Relaxed structures from a DFT study of an ordered monolayer of C6H6O (R-OH → RO* + H*, R = phenyl, H* on a surface anion) on bare rutile GeO2(110)

They can include metastable forms, forms that only their symmetry keeps from distorting, and reference structures, such as a clean host or a free molecule. Many lattices were held, and may come from another functional. Learned potentials proposed many of the starting structures, and made any amorphous part.

A slab (18 C, 32 Ge, 18 H and 67 O atoms), relaxed in rev-vdW-DF2 with the first 48 atoms held:
135
Lattice="-10.6193 0 0 1.3176 -6.7217 0 0 0 36" pbc="T T F"
O -2.831 -5.881 1
O -0.506 -4.201 1
O -8.799 -2.521 1
O -6.474 -0.84 1
Ge -1.668 -5.041 2.067
Ge 0.657 -3.361 2.067
Ge -7.637 -1.68 2.067
Ge -5.311 0 2.067
O -0.524 -6.626 2.162
O -5.138 -5.138 2.163
O -8.818 -4.945 2.162
O -2.813 -3.458 2.163
O -6.492 -3.265 2.162
O -0.488 -1.777 2.163
O -4.167 -1.585 2.162
O -8.781 -0.097 2.163
Ge -6.978 -5.041 2.459
Ge -4.652 -3.361 2.459
Ge -2.327 -1.68 2.459
Ge -0.002 0 2.459
O -2.831 -5.882 3.44
O -0.506 -4.202 3.44
O -8.8 -2.521 3.44
O -6.474 -0.841 3.44
O -6.978 -5.041 4.256
O -4.653 -3.361 4.256
O -2.328 -1.68 4.256
O -0.002 0 4.256
Ge -2.832 -5.882 5.282
Ge -0.506 -4.202 5.282
Ge -8.8 -2.521 5.282
Ge -6.475 -0.841 5.282
O -0.955 -6.03 5.391
O -4.708 -5.734 5.39
O -9.249 -4.35 5.391
O -2.383 -4.053 5.39
O -6.923 -2.669 5.391
O -0.058 -2.373 5.39
O -4.598 -0.989 5.391
O -8.351 -0.692 5.39
Ge -8.141 -5.882 5.512
Ge -5.816 -4.201 5.512
Ge -3.49 -2.521 5.512
Ge -1.165 -0.841 5.512
O -6.978 -5.042 6.677
O -4.653 -3.361 6.677
O -2.328 -1.681 6.677
O -0.002 -0.001 6.677
O -2.841 -5.84 7.296
O -0.538 -4.161 7.326
O -8.839 -2.498 7.296
O -6.502 -0.799 7.279
Ge -3.985 -6.688 8.481
O -0.565 -6.564 8.529
Ge -1.686 -5.028 8.55
O -8.868 -4.887 8.52
Ge 0.644 -3.343 8.546
O -6.534 -3.199 8.504
Ge -7.669 -1.677 8.476
O -4.214 -1.526 8.513
O -5.121 -5.158 8.619
Ge -7.002 -5.009 8.623
O -2.803 -3.478 8.638
Ge -4.675 -3.335 8.642
O -0.473 -1.795 8.64
Ge -2.35 -1.651 8.626
O -8.768 -0.12 8.623
Ge 1.295 -6.693 8.65
O -6.445 -0.878 9.686
O -2.822 -5.917 9.799
O -0.487 -4.235 9.795
O -8.774 -2.536 9.794
O -7.088 -4.881 10.486
O -2.443 -1.539 10.506
O 1.22 -6.579 10.559
O -4.761 -3.236 10.552
Ge -6.523 -0.765 11.472
O -4.775 -5.701 11.59
O -2.429 -4.005 11.604
O -0.102 -2.309 11.595
O -8.352 -0.597 11.592
Ge -0.562 -4.124 11.677
Ge -8.165 -5.775 11.795
Ge -2.898 -5.819 11.823
Ge -5.909 -4.148 11.804
Ge -3.532 -2.453 11.778
Ge -8.846 -2.428 11.789
Ge -1.24 -0.787 11.779
O -9.343 -4.261 11.939
O -6.956 -2.522 11.912
O -4.712 -0.924 11.932
O -1.015 -5.935 11.968
O -7.004 -5.008 12.958
O -4.648 -3.387 13.027
O -2.326 -1.71 12.965
O -10.598 -0.047 13.02
H -10.02 -0.843 13.418
H -4.117 -4.201 13.451
O -3.364 -5.447 13.646
H -1.523 -2.876 13.615
O -9.137 -2.024 13.627
O -0.962 -3.733 13.751
C -8.218 -1.792 14.649
H -3.604 -1.021 14.553
H -7.445 -3.802 14.651
H 0.426 -5.726 14.774
H -7.485 -6.434 14.868
C -2.978 -5.739 14.935
C -0.338 -3.73 15.006
C -7.427 -2.83 15.145
C -8.201 -0.533 15.263
C -3.763 -0.252 15.306
C 0.34 -4.864 15.435
H -1.013 -1.726 15.466
H -3.639 -3.791 15.61
C -0.479 -2.61 15.826
C -3.208 -4.754 15.906
C -6.647 -2.612 16.28
C -7.421 -0.333 16.404
C -3.428 -0.481 16.643
C 0.889 -4.873 16.718
H -6.039 -3.433 16.672
H -6.1 -6.074 16.886
C -6.652 -1.374 16.925
H -3.007 -1.449 16.927
H -9.193 -5.762 17.06
C 0.072 -2.636 17.107
C -2.88 -5 17.238
C -2.318 -6.222 17.614
C -9.862 -3.766 17.559
H -0.03 -1.759 17.75
H -6.046 -1.213 17.817
H -3.048 -4.219 17.984
H -9.424 -3.779 18.559
H -2.045 -6.406 18.655

A slab (18 C, 32 Ge, 18 H and 67 O atoms), relaxed in rev-vdW-DF2 with the first 48 atoms held:
135
Lattice="1.0078 8.4022 0 -8.2938 1.6804 0 0 0 36" pbc="T T F"
O -4.149 0.84 1
O -1.823 2.521 1
O 0.502 4.201 1
O -5.466 7.562 1
Ge -2.986 1.681 2.067
Ge -0.66 3.361 2.067
Ge -6.629 6.722 2.067
Ge -4.303 8.402 2.067
O -6.456 1.584 2.163
O -4.131 3.264 2.163
O -7.81 3.457 2.162
O -1.805 4.944 2.163
O -5.484 5.137 2.162
O 0.52 6.625 2.163
O -3.159 6.818 2.162
O -0.833 8.498 2.162
Ge -0.002 0 2.459
Ge -5.97 3.361 2.459
Ge -3.645 5.041 2.459
Ge -1.319 6.722 2.459
O -1.823 2.52 3.44
O 0.502 4.2 3.44
O -5.466 7.561 3.44
O -3.141 9.242 3.44
O -0.002 0 4.256
O -5.971 3.361 4.256
O -3.645 5.041 4.256
O -1.32 6.722 4.256
Ge -1.824 2.52 5.282
Ge 0.501 4.2 5.282
Ge -5.467 7.561 5.282
Ge -3.141 9.242 5.282
O -2.272 0.692 5.391
O 0.053 2.372 5.391
O -3.701 2.668 5.39
O -1.375 4.349 5.39
O -5.915 5.733 5.391
O -3.59 7.413 5.391
O -7.344 7.71 5.39
O -5.018 9.39 5.39
Ge -7.133 2.52 5.512
Ge -4.808 4.201 5.512
Ge -2.482 5.881 5.512
Ge -0.157 7.562 5.512
O -5.971 3.36 6.677
O -3.645 5.041 6.677
O -1.32 6.721 6.677
O 1.006 8.402 6.677
O -4.177 0.868 7.271
O -1.829 2.57 7.295
O 0.476 4.247 7.331
O -5.518 7.588 7.305
Ge -2.986 1.712 8.45
O -7.859 3.518 8.518
O -5.529 5.203 8.509
O -3.209 6.88 8.513
Ge -4.344 8.403 8.475
O -0.878 8.563 8.522
Ge -0.02 0.032 8.637
O -6.44 1.563 8.622
O -4.114 3.239 8.611
Ge -5.994 3.397 8.634
Ge -0.659 3.391 8.553
O -1.796 4.927 8.639
Ge -3.673 5.069 8.642
Ge -6.65 6.733 8.578
Ge -1.345 6.749 8.628
O 0.528 6.613 8.651
O -3.107 9.206 9.681
O -1.821 2.485 9.772
O -7.781 5.853 9.829
O -5.439 7.553 9.799
O -0.092 0.162 10.541
O -6.071 3.524 10.5
O -3.772 5.167 10.524
O -1.447 6.862 10.53
Ge -4.188 0.902 11.47
O -3.759 2.686 11.61
O -1.44 4.403 11.599
O -7.397 7.796 11.584
O -5.008 9.487 11.577
Ge -1.891 2.592 11.67
Ge -0.211 7.624 11.737
Ge -7.147 2.635 11.794
Ge -4.9 4.282 11.847
Ge 0.434 4.292 11.828
Ge -2.578 5.923 11.781
Ge -5.521 7.672 11.772
O -2.36 0.762 11.926
O -5.993 5.864 11.945
O -3.626 7.545 11.913
O -0.06 2.454 11.964
O -5.993 3.374 12.974
O -3.642 5.016 12.986
O -1.321 6.704 13.005
O -7.272 10.037 12.996
H -0.772 5.891 13.43
H -6.686 9.23 13.404
H -2.929 3.786 13.613
O -5.804 8.109 13.622
O -2.414 2.897 13.731
O 0.007 4.683 13.674
H -3.918 6.469 14.517
H -0.933 0.907 14.648
H -6.529 4.56 14.621
C -4.879 8.388 14.623
C -7.613 6.406 14.886
H -6.694 1.969 14.982
C -1.961 2.753 15.045
C -3.953 7.427 15.035
C -5.977 1.21 15.299
C -6.745 5.393 15.292
C -1.203 1.645 15.401
H -0.281 6.594 15.422
H -2.948 4.568 15.684
C 0.4 5.8 15.743
C -2.337 3.713 15.985
C -3.123 7.692 16.124
C -5.15 1.455 16.396
H -2.403 6.934 16.446
C -6.156 5.468 16.557
C -0.785 1.515 16.726
C -3.218 8.9 16.816
H -5.233 2.407 16.925
H -5.466 4.678 16.867
H -0.165 0.658 17.005
C -7.301 7.536 17.004
C -1.919 3.562 17.308
C -6.427 6.53 17.42
C -1.136 2.469 17.683
H 0.768 6.697 17.665
H -2.565 9.104 17.666
H -2.198 4.32 18.045
H -5.954 6.581 18.403
H -0.792 2.368 18.714

A slab (18 C, 32 Ge, 18 H and 67 O atoms), relaxed in rev-vdW-DF2 with the first 48 atoms held:
135
Lattice="9.3017 6.7217 0 -3.643 5.0413 0 0 0 36" pbc="T T F"
O 0.502 4.201 1
O 2.828 5.882 1
O 5.153 7.562 1
O 7.479 9.242 1
Ge -0.661 3.361 2.067
Ge 1.665 5.041 2.067
Ge 3.99 6.722 2.067
Ge 6.316 8.402 2.067
O 0.484 1.776 2.162
O 2.809 3.457 2.162
O -1.805 4.944 2.163
O 5.135 5.137 2.162
O 0.52 6.625 2.163
O 7.46 6.818 2.162
O 2.846 8.305 2.163
O 5.171 9.986 2.163
Ge 2.324 1.68 2.459
Ge 4.649 3.361 2.459
Ge 6.975 5.041 2.459
Ge 9.3 6.722 2.459
O 0.502 4.2 3.44
O 2.827 5.881 3.44
O 5.153 7.561 3.44
O 7.478 9.242 3.44
O 2.323 1.68 4.256
O 4.649 3.361 4.256
O 6.974 5.041 4.256
O 9.299 6.722 4.256
Ge 0.501 4.2 5.282
Ge 2.827 5.881 5.282
Ge 5.152 7.561 5.282
Ge 7.478 9.242 5.282
O 0.053 2.372 5.391
O 2.378 4.053 5.391
O -1.375 4.349 5.39
O 4.704 5.733 5.391
O 0.95 6.029 5.39
O 7.029 7.413 5.391
O 3.276 7.71 5.39
O 5.601 9.39 5.39
Ge 1.161 0.84 5.512
Ge 3.486 2.52 5.512
Ge 5.811 4.201 5.512
Ge 8.137 5.881 5.512
O 2.323 1.68 6.677
O 4.649 3.36 6.677
O 6.974 5.041 6.677
O 9.3 6.721 6.677
O 0.475 4.239 7.274
O 2.819 5.936 7.298
O 5.125 7.599 7.339
O 7.427 9.266 7.3
O 0.431 1.835 8.494
Ge -0.696 3.362 8.469
O 2.769 3.524 8.491
Ge 1.675 5.076 8.471
O 5.088 5.195 8.534
O 7.419 6.88 8.539
Ge -0.02 0.032 8.643
Ge 2.299 1.714 8.617
Ge 4.623 3.388 8.638
O -1.79 4.922 8.621
Ge 6.95 5.072 8.626
O 0.535 6.603 8.62
Ge 3.981 6.743 8.57
O 2.855 8.29 8.647
Ge 6.295 8.416 8.57
O 5.181 9.971 8.651
O 0.533 4.155 9.679
O -1.793 2.506 9.794
O 2.834 5.845 9.792
O 5.177 7.525 9.829
O -0.082 0.17 10.549
O 2.2 1.849 10.481
O 4.51 3.493 10.54
O 6.856 5.195 10.526
Ge 0.457 4.268 11.467
O -1.37 4.45 11.582
O 0.867 6.064 11.559
O 3.212 7.771 11.563
O 5.557 9.468 11.562
Ge 5.739 4.265 11.744
Ge 8.089 5.964 11.742
Ge 1.152 0.956 11.813
Ge -1.879 2.624 11.766
Ge 3.384 2.56 11.8
Ge 2.745 5.965 11.782
Ge 5.09 7.645 11.784
O -0.003 2.507 11.921
O 2.268 4.149 11.92
O 4.625 5.809 11.967
O 6.973 7.502 11.956
O 2.315 1.704 12.981
O 1.015 8.373 13
O 3.348 10.046 12.985
O 5.682 11.724 13.007
H -3.027 4.196 13.411
H 1.569 7.541 13.436
H 3.928 9.216 13.409
O -2.192 3.039 13.606
O 2.289 6.359 13.617
O 4.673 8.069 13.63
H 2.899 3.858 14.446
C -1.313 3.163 14.678
H 5.753 5.861 14.681
H -1.564 5.316 14.812
H 8.403 7.777 14.779
C 2.569 5.944 14.903
C 5.23 7.939 14.89
C -0.739 2.025 15.246
C 2.889 4.623 15.218
C -1.14 4.42 15.271
C 5.734 6.722 15.348
H 4.766 9.996 15.386
H 2.192 7.934 15.663
C 5.161 9.042 15.75
C 2.46 6.905 15.919
C -0.027 2.139 16.439
C 3.172 4.287 16.543
C -0.434 4.516 16.472
C 6.169 6.614 16.67
H 3.431 3.251 16.78
H 0.402 1.24 16.892
H -0.303 5.496 16.939
H 6.544 5.652 17.029
C 0.11 3.378 17.068
C 5.598 8.922 17.068
C 2.719 6.548 17.24
C 6.106 7.708 17.535
C 3.098 5.241 17.558
H 5.553 9.792 17.729
H 0.654 3.461 18.01
H 2.651 7.309 18.022
H 3.325 4.97 18.591
H 6.452 7.616 18.567

A slab (12 C, 24 Ge, 12 H and 50 O atoms), relaxed in rev-vdW-DF2 with the first 36 atoms held:
98
Lattice="-8.2938 1.6804 0 1.3176 -6.7217 0 0 0 36" pbc="T T F"
O -0.506 -4.201 1
O -6.474 -0.84 1
O -4.149 0.84 1
Ge -1.668 -5.041 2.067
Ge 0.657 -3.361 2.067
Ge -5.311 0 2.067
O -5.138 -5.138 2.163
O -2.813 -3.458 2.163
O -6.492 -3.265 2.162
O -0.488 -1.777 2.163
O -4.167 -1.585 2.162
O -1.841 0.096 2.162
Ge -4.652 -3.361 2.459
Ge -2.327 -1.681 2.459
Ge -0.002 0 2.459
O -0.506 -4.202 3.44
O -6.474 -0.841 3.44
O -4.149 0.84 3.44
O -4.653 -3.361 4.256
O -2.328 -1.681 4.256
O -0.002 0 4.256
Ge -0.506 -4.202 5.282
Ge -6.475 -0.841 5.282
Ge -4.149 0.84 5.282
O -0.955 -6.03 5.391
O -2.383 -4.053 5.39
O -6.923 -2.669 5.391
O -0.058 -2.373 5.39
O -4.598 -0.989 5.391
O -6.026 0.988 5.39
Ge -5.816 -4.201 5.512
Ge -3.49 -2.521 5.512
Ge -1.165 -0.841 5.512
O -4.653 -3.361 6.677
O -2.328 -1.681 6.677
O -0.002 -0.001 6.677
O -2.855 -5.846 7.28
O -0.513 -4.153 7.305
O -6.521 -0.82 7.311
Ge -1.659 -5.007 8.479
O -6.541 -3.207 8.526
O -4.21 -1.519 8.503
Ge -5.344 0.002 8.478
O -1.882 0.154 8.535
Ge 1.298 -6.693 8.642
O -5.123 -5.161 8.622
O -2.797 -3.478 8.616
Ge -4.676 -3.328 8.625
Ge 0.641 -3.347 8.59
O -0.476 -1.794 8.649
Ge -2.35 -1.656 8.634
O -4.119 0.805 9.69
O -0.51 -4.236 9.804
O -6.442 -0.853 9.809
O 1.232 -6.579 10.549
O -4.754 -3.204 10.489
O -2.446 -1.564 10.543
Ge -2.871 -5.816 11.48
O -2.448 -4.031 11.612
O -0.11 -2.309 11.587
O -6.02 1.081 11.605
Ge -1.214 -0.789 11.744
Ge -5.83 -4.092 11.794
Ge -0.575 -4.126 11.819
Ge -3.585 -2.467 11.815
Ge -6.525 -0.752 11.792
O -1.045 -5.973 11.936
O -7.014 -2.589 11.93
O -4.627 -0.845 11.915
O -4.681 -3.322 12.965
O -2.312 -1.704 13.021
O -8.266 1.629 13.008
H -7.692 0.848 13.429
H -1.777 -2.521 13.45
O -6.824 -0.381 13.628
O -1.028 -3.758 13.653
H 0.024 -6.005 14.634
H -4.461 -4.843 14.575
C -5.847 -0.292 14.619
C -0.483 -3.934 14.909
H -5.737 -2.422 14.883
C -5.416 0.967 15.058
C -5.38 -1.456 15.23
C 0.022 -5.165 15.324
H -0.972 -1.904 15.486
C -0.551 -2.861 15.809
C -3.204 -5.675 16.13
C -4.477 -1.361 16.288
H -2.867 -4.694 16.476
C 0.499 -5.311 16.628
C -4.049 -0.113 16.746
H -4.119 -2.276 16.769
H 0.909 -6.275 16.941
C -0.093 -3.026 17.116
C 0.446 -4.247 17.53
H -3.346 -0.04 17.578
H -0.145 -2.185 17.812
H 0.823 -4.364 18.547

A slab (12 C, 24 Ge, 12 H and 50 O atoms), relaxed in rev-vdW-DF2 with the first 36 atoms held:
98
Lattice="6.9763 5.0413 0 -3.643 5.0413 0 0 0 36" pbc="T T F"
O 0.502 4.201 1
O 2.828 5.882 1
O 5.153 7.562 1
Ge -0.66 3.361 2.067
Ge 1.665 5.041 2.067
Ge 3.99 6.722 2.067
O 0.484 1.776 2.162
O 2.809 3.457 2.162
O -1.805 4.944 2.163
O 5.135 5.137 2.162
O 0.52 6.625 2.163
O 2.846 8.305 2.163
Ge 2.324 1.68 2.459
Ge 4.649 3.361 2.459
Ge 6.975 5.041 2.459
O 0.502 4.2 3.44
O 2.827 5.881 3.44
O 5.153 7.561 3.44
O 2.323 1.68 4.256
O 4.649 3.361 4.256
O 6.974 5.041 4.256
Ge 0.502 4.2 5.282
Ge 2.827 5.881 5.282
Ge 5.152 7.561 5.282
O 0.053 2.372 5.391
O 2.378 4.053 5.391
O -1.375 4.349 5.39
O 4.704 5.733 5.391
O 0.95 6.029 5.39
O 3.276 7.71 5.39
Ge 1.161 0.84 5.512
Ge 3.486 2.52 5.512
Ge 5.811 4.201 5.512
O 2.323 1.68 6.677
O 4.649 3.36 6.677
O 6.974 5.041 6.677
O 0.496 4.251 7.305
O 2.78 5.902 7.309
O 5.127 7.596 7.279
O 0.444 1.841 8.502
Ge -0.651 3.393 8.478
O 5.083 5.194 8.505
Ge 3.957 6.723 8.477
Ge 2.299 1.706 8.641
Ge 4.631 3.39 8.646
O 2.768 3.516 8.555
O -1.789 4.921 8.619
Ge 1.65 5.058 8.583
Ge 6.952 5.071 8.622
O 2.861 8.281 8.622
O 0.531 6.609 8.65
O 5.181 7.52 9.69
O 0.505 4.165 9.801
O 2.857 5.87 9.805
O 2.196 1.801 10.544
O 6.86 5.196 10.489
O 4.574 3.516 10.555
Ge -1.864 2.58 11.482
O -1.451 4.377 11.586
O 0.898 6.092 11.571
O 3.284 7.801 11.609
Ge 3.429 2.588 11.739
Ge 1.064 0.875 11.807
Ge 0.431 4.281 11.797
Ge 5.805 4.309 11.822
Ge 2.768 5.973 11.781
O -0.049 2.462 11.922
O 2.314 4.125 11.942
O 4.648 5.855 11.917
O -0.012 0.025 12.989
O -1.301 6.693 13.001
O 1.028 8.358 13.012
H -0.753 5.874 13.436
H 1.601 7.573 13.431
O -0.021 4.661 13.632
O 2.447 6.341 13.618
H 0.731 2.283 14.595
C 3.396 6.39 14.637
H 3.519 8.559 14.631
H 3.409 4.255 14.886
C 0.477 4.404 14.893
C 3.843 7.63 15.11
C 3.803 5.204 15.248
C 0.833 3.115 15.29
H 0.217 6.466 15.496
C 0.511 5.461 15.812
C 4.693 7.667 16.219
C 4.668 5.255 16.34
C 1.276 2.899 16.597
H -1.934 3.591 16.595
H 4.984 4.324 16.819
C 5.109 6.485 16.834
H 1.556 1.886 16.901
C 0.929 5.227 17.121
C 1.328 3.947 17.517
H 5.779 6.525 17.695
H 0.964 6.058 17.829
H 1.673 3.77 18.538

A slab (12 C, 24 Ge, 12 H and 50 O atoms), relaxed in rev-vdW-DF2 with the first 36 atoms held:
98
Lattice="-8.2938 1.6804 0 1.3176 -6.7217 0 0 0 36" pbc="T T F"
O -0.506 -4.201 1
O -6.474 -0.84 1
O -4.149 0.84 1
Ge -1.668 -5.041 2.067
Ge 0.657 -3.361 2.067
Ge -5.311 0 2.067
O -5.138 -5.138 2.163
O -2.813 -3.458 2.163
O -6.492 -3.265 2.162
O -0.488 -1.777 2.163
O -4.167 -1.585 2.162
O -1.841 0.096 2.162
Ge -4.652 -3.361 2.459
Ge -2.327 -1.681 2.459
Ge -0.002 0 2.459
O -0.506 -4.202 3.44
O -6.474 -0.841 3.44
O -4.149 0.84 3.44
O -4.653 -3.361 4.256
O -2.328 -1.681 4.256
O -0.002 0 4.256
Ge -0.506 -4.202 5.282
Ge -6.475 -0.841 5.282
Ge -4.149 0.84 5.282
O -0.955 -6.03 5.391
O -2.383 -4.053 5.39
O -6.923 -2.669 5.391
O -0.058 -2.373 5.39
O -4.598 -0.989 5.391
O -6.026 0.988 5.39
Ge -5.816 -4.201 5.512
Ge -3.49 -2.521 5.512
Ge -1.165 -0.841 5.512
O -4.653 -3.361 6.677
O -2.328 -1.681 6.677
O -0.002 -0.001 6.677
O -2.824 -5.853 7.281
O -0.517 -4.182 7.3
O -6.507 -0.84 7.289
Ge -5.321 0.005 8.42
Ge -1.647 -5.015 8.518
Ge 0.627 -3.372 8.538
O -6.529 -3.209 8.541
O -5.109 -5.178 8.582
O -2.79 -3.489 8.617
Ge -4.666 -3.35 8.647
O -0.466 -1.812 8.615
O -4.205 -1.53 8.554
O -1.883 0.144 8.563
Ge 1.307 -6.705 8.65
Ge -2.336 -1.67 8.66
O -6.445 -0.837 9.734
O -4.159 0.815 9.707
O -0.499 -4.221 9.815
O 1.296 -6.645 10.518
O -4.717 -3.315 10.531
O -2.379 -1.612 10.574
Ge -2.851 -5.863 11.503
Ge -6.497 -0.81 11.553
O -2.434 -4.077 11.684
O -0.041 -2.334 11.704
Ge -3.538 -2.529 11.817
Ge -1.142 -0.776 11.809
O -6.002 0.968 11.833
O -1.049 -5.999 11.906
Ge -5.843 -4.155 11.903
Ge -0.542 -4.159 11.918
O -6.949 -2.566 11.899
O -4.619 -0.925 11.87
O 1.286 -6.687 12.982
O -4.638 -3.348 13.011
O -2.282 -1.729 13.039
H -1.705 -2.455 13.498
O -0.763 -3.753 13.73
H -5.208 -0.93 14.229
H 0.014 -6.187 14.545
C -1.354 -4.531 14.73
H -5.19 -3.182 14.659
H -6.431 1.208 14.651
C -6.021 -0.882 14.959
C -0.844 -5.783 15.081
H -2.785 -2.972 15.216
C -6.679 0.318 15.226
C -2.4 -3.963 15.468
O -5.674 -3.207 15.527
C -6.301 -2.017 15.739
C -2.718 0.253 16.163
C -7.618 0.401 16.255
H -2.317 -0.729 16.431
H -8.106 1.354 16.459
C -2.93 -4.649 16.56
C -7.222 -1.935 16.789
C -2.439 -5.908 16.908
C 0.417 -2.41 17.037
H -3.756 -4.201 17.116
H 0.87 -4.505 17.389
H -4.194 0.266 17.746
H -0.306 -2.356 17.855

A slab (6 C, 16 Ge, 6 H and 33 O atoms), relaxed in rev-vdW-DF2 with the first 24 atoms held:
61
Lattice="-5.9684 3.3609 0 -4.6508 -3.3609 0 0 0 36" pbc="T T F"
O -6.474 -0.84 1
O -4.149 0.84 1
Ge -5.311 0 2.067
Ge -2.986 1.681 2.067
O -4.167 -1.585 2.162
O -8.781 -0.097 2.163
O -1.841 0.096 2.162
O -6.456 1.584 2.163
Ge -2.327 -1.681 2.459
Ge -0.002 0 2.459
O -6.474 -0.841 3.44
O -4.149 0.84 3.44
O -2.328 -1.681 4.256
O -0.002 0 4.256
Ge -6.475 -0.841 5.282
Ge -4.149 0.84 5.282
O -4.598 -0.989 5.391
O -8.351 -0.693 5.39
O -2.272 0.692 5.391
O -6.026 0.988 5.39
Ge -3.49 -2.521 5.512
Ge -1.165 -0.841 5.512
O -2.328 -1.681 6.677
O -0.002 -0.001 6.677
O -6.455 -0.869 7.295
O -4.138 0.824 7.287
O -8.737 -0.148 8.541
Ge -5.288 0.001 8.499
O -6.423 1.526 8.543
Ge -2.996 1.656 8.502
O -4.185 -1.553 8.612
O -1.867 0.123 8.613
Ge -5.955 3.34 8.63
Ge -8.285 1.663 8.658
O -6.488 -0.817 9.712
O -4.162 0.852 9.797
O -5.897 3.264 10.497
O -8.245 1.602 10.58
Ge -6.442 -0.882 11.506
O -4.61 -1.031 11.706
O -2.22 0.691 11.659
Ge -9.459 0.769 11.822
Ge -7.07 2.496 11.808
O -8.258 -0.733 11.884
Ge -4.117 0.795 11.851
O -6.021 0.884 11.888
O -5.947 3.314 12.971
O -2.363 -1.632 13.06
H -2.904 -0.895 13.517
O -3.914 0.461 13.691
H -6.024 -2.318 14.294
C -3.49 1.448 14.577
C -6.774 -1.704 14.803
H -5.503 2.02 15.076
C -4.446 2.197 15.27
C -6.372 -0.725 15.718
H -5.306 -0.561 15.887
C -8.68 -0.188 16.176
C -7.319 0.039 16.4
H -9.43 0.401 16.711
H -6.998 0.805 17.11

A slab (6 C, 16 Ge, 6 H and 33 O atoms), relaxed in rev-vdW-DF2 with the first 24 atoms held:
61
Lattice="4.6508 3.3609 0 -3.643 5.0413 0 0 0 36" pbc="T T F"
O 0.502 4.201 1
O 2.828 5.882 1
Ge -0.661 3.361 2.067
Ge 1.665 5.041 2.067
O 0.484 1.776 2.162
O 2.809 3.457 2.162
O -1.805 4.944 2.163
O 0.52 6.625 2.163
Ge 2.324 1.68 2.459
Ge 4.649 3.361 2.459
O 0.502 4.2 3.44
O 2.827 5.881 3.44
O 2.323 1.68 4.256
O 4.649 3.361 4.256
Ge 0.501 4.2 5.282
Ge 2.827 5.881 5.282
O 0.053 2.372 5.391
O 2.378 4.053 5.391
O -1.375 4.349 5.39
O 0.95 6.029 5.39
Ge 1.161 0.84 5.512
Ge 3.486 2.52 5.512
O 2.323 1.68 6.677
O 4.649 3.36 6.677
O 0.521 4.172 7.283
O 2.845 5.857 7.297
Ge -0.634 3.359 8.5
O -1.756 4.893 8.538
Ge 1.656 5.015 8.498
O 0.552 6.562 8.536
O 0.465 1.804 8.618
O 2.788 3.482 8.619
Ge 1.023 8.377 8.624
Ge -1.306 6.702 8.668
O 2.801 5.912 9.716
O 0.498 4.209 9.789
O 1.088 8.285 10.493
O -1.254 6.632 10.586
Ge 2.847 5.849 11.514
O 0.033 2.309 11.641
O 2.436 4.05 11.675
Ge 0.556 4.124 11.819
Ge -2.485 5.801 11.816
Ge -0.079 7.539 11.819
O -1.326 4.262 11.884
O 1.02 5.958 11.891
O 2.292 1.728 13.04
O 1.023 8.381 12.987
H 1.752 2.481 13.494
O 0.831 3.816 13.669
H -0.552 1.613 14.306
C -0.227 3.746 14.571
C -0.877 2.528 14.81
H -0.072 5.832 15.071
C -0.603 4.9 15.265
C 2.731 5.842 15.741
H 2.226 4.892 15.926
C -1.652 4.839 16.182
C -2.317 3.633 16.42
H -1.954 5.745 16.715
H 1.513 6.952 17.14

A slab (6 C, 16 Ge, 6 H and 33 O atoms), relaxed in rev-vdW-DF2 with the first 24 atoms held:
61
Lattice="-5.9684 3.3609 0 -4.6508 -3.3609 0 0 0 36" pbc="T T F"
O -6.474 -0.84 1
O -4.149 0.84 1
Ge -5.311 0 2.067
Ge -2.986 1.681 2.067
O -4.167 -1.585 2.162
O -8.781 -0.097 2.163
O -1.841 0.096 2.162
O -6.456 1.584 2.163
Ge -2.327 -1.681 2.459
Ge -0.002 0 2.459
O -6.474 -0.841 3.44
O -4.149 0.84 3.44
O -2.328 -1.681 4.256
O -0.002 0 4.256
Ge -6.475 -0.841 5.282
Ge -4.149 0.84 5.282
O -4.598 -0.989 5.391
O -8.351 -0.693 5.39
O -2.272 0.692 5.391
O -6.026 0.988 5.39
Ge -3.49 -2.521 5.512
Ge -1.165 -0.841 5.512
O -2.328 -1.681 6.677
O -0.002 -0.001 6.677
O -6.468 -0.852 7.3
O -4.152 0.843 7.28
Ge -5.289 0.012 8.504
Ge -3.007 1.66 8.508
O -4.19 -1.545 8.585
O -8.743 -0.136 8.577
O -1.874 0.13 8.587
O -6.435 1.535 8.579
Ge -5.965 3.352 8.623
Ge -2.329 -1.681 8.655
O -6.468 -0.847 9.715
O -4.156 0.842 9.791
O -5.953 3.338 10.496
O -8.301 1.674 10.595
Ge -6.455 -0.872 11.504
O -4.629 -0.995 11.815
O -8.278 -0.698 11.811
O -2.255 0.708 11.757
Ge -9.488 0.797 11.816
O -6.045 0.909 11.818
Ge -7.085 2.517 11.799
Ge -4.144 0.833 11.942
O -5.948 3.303 12.967
O -2.372 -1.629 13.053
O -4.155 0.787 13.772
H -8.038 1.248 13.857
H -6.163 -2.362 14.216
C -3.534 1.72 14.559
C -6.787 -1.618 14.715
H -5.4 2.613 15.148
C -8.97 -0.719 15.271
C -6.192 -0.657 15.539
H -5.105 -0.64 15.633
C -8.363 0.238 16.088
C -6.969 0.283 16.217
H -8.987 0.954 16.631
H -6.498 1.033 16.855

A slab (16 Ge and 32 O atoms), relaxed in rev-vdW-DF2 with the first 24 atoms held:
48
Lattice="-5.9684 3.3609 0 -4.6508 -3.3609 0 0 0 36" pbc="T T F"
O -6.474 -0.84 1
O -4.149 0.84 1
Ge -5.311 0 2.067
Ge -2.986 1.681 2.067
O -4.167 -1.585 2.162
O -8.781 -0.097 2.163
O -1.841 0.096 2.162
O -6.456 1.584 2.163
Ge -2.327 -1.681 2.459
Ge -0.002 0 2.459
O -6.474 -0.841 3.44
O -4.149 0.84 3.44
O -2.328 -1.681 4.256
O -0.002 0 4.256
Ge -6.475 -0.841 5.282
Ge -4.149 0.84 5.282
O -4.598 -0.989 5.391
O -8.351 -0.693 5.39
O -2.272 0.692 5.391
O -6.026 0.988 5.39
Ge -3.49 -2.521 5.512
Ge -1.165 -0.841 5.512
O -2.328 -1.681 6.677
O -0.002 -0.001 6.677
O -6.479 -0.836 7.279
O -4.153 0.844 7.278
Ge -5.314 0.001 8.454
Ge -2.989 1.682 8.454
O -4.206 -1.531 8.568
O -8.747 -0.145 8.585
O -1.88 0.149 8.568
O -6.422 1.535 8.584
Ge -4.656 -3.357 8.695
Ge -2.331 -1.676 8.694
O -6.472 -0.844 9.731
O -4.146 0.836 9.729
O -4.669 -3.34 10.561
O -2.345 -1.657 10.561
Ge -6.48 -0.833 11.546
Ge -4.155 0.848 11.544
O -8.325 -0.729 11.829
O -5.999 0.951 11.83
O -4.641 -0.928 11.883
O -2.316 0.753 11.883
Ge -3.497 -2.512 11.952
Ge -1.172 -0.832 11.952
O -8.29 1.672 13.043
O -5.967 3.355 13.043
